Calculated properties

elpasolite BiCs2F6Na (No. 225) by HSE06 => theoretical E_g 6.44 eV